Simulation summary

[DFT-r2SCAN] HfTa2Rh5 (No. 55): average QTAIM charge of Hf = 1.69 e, average QTAIM charge of Ta = 1.43 e, average QTAIM charge of Rh = -0.91 e